Simulation summary

With GGA-PBE, we obtain for Mn3O2S [C2221] a cell volume per atom of 14.6 A^3/atom.

Calculations on LiY2Sn2 [P4/mbm] with GGA-PBE yield a cell volume per atom of 26.2 A^3/atom.

With r²SCAN, we obtain for PrSeS [P21/c] a cell volume per atom of 24.3 A^3/atom.

With r2SCAN+rVV10, we obtain for Fe2WBr12 [P-31m] a cell volume per atom of 28.1 A^3/atom.